Computed values

monoclinic (P21/c) Hf0.5Zr0.5O2 with Ta on 6.25% of the cation sites and N on 3.12% of the anion sites, stress-free, one quasi-random Hf15Zr15Ta2O62N2 cell by DFT (PBEsol) -> tr(ε^S)/3 (static, relative) 19.9, ε_min^S (static, smallest principal value) 16.3, intermediate principal static dielectric constant at constant strain 20.8, largest principal static εr at constant strain 22.5
wurtzite AlN with Mg on 16.7% of the cation sites and Si on 16.7% of the cation sites, (0001) film at -3% biaxial strain, one quasi-random Al32Mg8Si8N48 cell by DFT (r2SCAN) (remark: not checked against measurements) -> unit-cell edge length a 3.027 angstrom, unit-cell parameter c 5.074 angstrom
amorphous In-Ga-Zn-O (In:Ga:Zn = 3:1:1), O atom (bonded to 2 In and 2 Zn; 3.52 Å from the defect) at an O vacancy (charge +2; the missing O was bonded to 2 In and 1 Zn; nearest metals In at 2.6 Å, In at 2.6 Å, Zn at 2.9 Å, Ga at 3.1 Å and In at 3.5 Å) by DFT (r2SCAN) (remark: not checked against measurements; a learned potential made the glass; includes a lasting rearrangement of the glass; without the cell's charged background, about 0.2 eV higher per unit of positive charge; with the core hole its sign may differ) -> ΔEB(O 1s, initial state) with respect to the pristine-film O average 0.12 eV, initial-state O 1s core-level binding energy shift relative to the same atom in the defect-free structure 0.10 eV
CCCC* → 2 C2* on Mo(110) by rev-vdW-DF2 (remark: not checked against measurements) -> ΔE of reaction with adsorbates at infinite separation -0.94 eV